Computed values

When an O atom (bonded to 3 Ga; 3.82 Å from the defect) at interstitial H (charge +1; as a hydroxyl; nearest metals Ga at 2.3 Å, Ga at 2.4 Å, Ga at 2.5 Å, Ga at 2.7 Å and Ga at 3.1 Å) in amorphous Ga2O3 is calculated with r2SCAN meta-GGA (remark: such values missed their lab check; a learned potential made the glass), the electric quadrupole coupling constant C_Q of the O-17 nucleus is 4.18 MHz and the EFG tensor asymmetry is 0.09.

We ran r2SCAN with semicore states on an O atom (bonded to 2 In and 2 Zn at 2.03 to 2.18 Å) in amorphous In-Ga-Zn oxide (In:Ga:Zn = 1:1:4) (defect-free, quenched sample 2) (remark: such values missed their lab check; a learned potential made the glass) and found that its electric quadrupole coupling constant C_Q of the O-17 nucleus is -2.12 MHz.

We ran LAK on r2SCAN geometries on an O atom (bonded to 1 In, 1 Ga and 1 Zn; 2.37 Å from the defect) at interstitial H (charge +1; as a hydroxyl; nearest metals Zn at 2.5 Å, Zn at 2.6 Å, In at 2.7 Å, Zn at 2.9 Å and Zn at 3.0 Å) in a-InGaZnO₄ (cooling rate 3 K/ps) (remark: such values missed their lab check; a learned potential made the glass) and found that its electric quadrupole coupling constant C_Q of the O-17 nucleus is 3.71 MHz.

We ran HSE06 on r2SCAN geometries on an O atom (bonded to 2 In and 2 Zn; 3.43 Å from the defect) at interstitial H (charge -1; as H on metal; nearest metals In at 1.8 Å, Zn at 2.3 Å, In at 2.8 Å, Zn at 3.0 Å and Zn at 3.1 Å) in amorphous phase of In-Ga-Zn-O with 4:2:3 cation stoichiometry (remark: such values missed their lab check; a learned potential made the glass; usually not the lowest form at this charge) and found that its electric quadrupole coupling constant C_Q of the O-17 nucleus is 2.31 MHz.

We ran r2SCAN meta-GGA on an O atom (bonded to 3 In and 1 Zn; 2.67 Å from the defect) at an O vacancy holding one H (charge +1; as H on metal; the missing O was bonded to 1 In and 3 Zn; nearest metals Zn at 1.8 Å, In at 2.1 Å, Zn at 2.4 Å, Zn at 2.4 Å and In at 3.6 Å) in amorphous phase of In-Ga-Zn-O with 5:1:6 cation stoichiometry (remark: such values missed their lab check; a learned potential made the glass; the sign means little, as η is near 1) and found that its electric quadrupole coupling constant C_Q of the O-17 nucleus is -1.29 MHz and its EFG tensor asymmetry is 0.95.

We ran LAK on r2SCAN geometries on an O atom (bonded to 3 In and 1 Ga; 3.26 Å from the defect) at an O vacancy holding two H (charge +2; as one H on metal and a hydroxyl; the missing O was bonded to 3 In; nearest metals In at 1.9 Å, In at 2.1 Å, In at 2.3 Å, In at 3.1 Å and Ga at 3.3 Å) in amorphous phase of In-Ga-Zn-O with 2:1:1 cation stoichiometry (remark: such values missed their lab check; a learned potential made the glass) and found that its electric quadrupole coupling constant C_Q of the O-17 nucleus is -2.08 MHz.

We ran r2SCAN with semicore states on an O atom (bonded to 2 In and 2 Zn at 1.98 to 2.09 Å) in amorphous In-Zn oxide (In:Zn = 1:2) (defect-free, quenched sample 2) (remark: such values missed their lab check; a learned potential made the glass) and found that its electric quadrupole coupling constant C_Q of the O-17 nucleus is 1.96 MHz.

When an O atom (bonded to 1 In and 3 Zn; 3.22 Å from the defect) at interstitial H (charge -1; as H on metal; nearest metals Zn at 1.7 Å, Zn at 1.8 Å, In at 2.8 Å, Zn at 2.9 Å and Zn at 3.1 Å) in amorphous In-Zn-O with In:Zn = 1:1 is calculated with LAK on r2SCAN geometries (remark: such values missed their lab check; a learned potential made the glass; usually not the lowest form at this charge), the electric quadrupole coupling constant C_Q of the O-17 nucleus is -2.66 MHz.

When an O atom (bonded to 1 In, 1 Ga and 1 Zn; to 2 In, 1 Ga and 1 Zn without the defect; 2.31 Å from the defect) at an O vacancy (charge +2; the missing O was bonded to 2 In and 2 Ga; nearest metals Ga at 2.2 Å, In at 2.3 Å, In at 2.5 Å, Ga at 2.8 Å and Zn at 3.3 Å) in amorphous phase of In-Ga-Zn-O with 4:1:1 cation stoichiometry is calculated with r2SCAN meta-GGA (remark: such values missed their lab check; a learned potential made the glass; includes a lasting rearrangement of the glass), the electric quadrupole coupling constant C_Q of the O-17 nucleus is 2.95 MHz and the EFG tensor asymmetry is 0.21.

When an O atom (bonded to 1 Ga and 3 Zn; 2.88 Å from the defect) at an O vacancy holding one H (charge -1; as H on metal; the missing O was bonded to 1 In and 2 Zn; nearest metals Zn at 1.9 Å, Zn at 2.3 Å, Zn at 2.9 Å, In at 2.9 Å and Zn at 3.3 Å) in amorphous phase of In-Ga-Zn-O with 1:1:2 cation stoichiometry is calculated with HSE06 on r2SCAN geometries (remark: such values missed their lab check; a learned potential made the glass; it may ionize in a larger cell; metals trap two of the electrons, and in HSE06 such forms are almost never as stable as charge +1; includes a lasting rearrangement of the glass), the electric quadrupole coupling constant C_Q of the O-17 nucleus is -2.63 MHz.

When an O atom (bonded to 1 Ga and 2 Zn at 1.84 to 2.03 Å) in amorphous Ga-Zn-O with Ga:Zn = 1:1 (pristine, quenched model 1) is calculated with LAK on r2SCAN geometries (remark: such values missed their lab check; a learned potential made the glass), the electric quadrupole coupling constant C_Q of the O-17 nucleus is 3.37 MHz.

When an O atom (bonded to 1 In, 1 Ga and 2 Zn; 3.76 Å from the defect) at interstitial H (charge -1; as a hydroxyl; nearest metals Ga at 2.3 Å, Zn at 2.4 Å, Zn at 2.7 Å, Zn at 2.8 Å and In at 3.0 Å) in amorphous In-Ga-Zn oxide (In:Ga:Zn = 1:3:6) is calculated with HSE06 on r2SCAN geometries (remark: such values missed their lab check; a learned potential made the glass; metals trap two of the electrons, and in HSE06 such forms are almost never as stable as charge +1; the sign means little, as η is near 1), the electric quadrupole coupling constant C_Q of the O-17 nucleus is -1.38 MHz.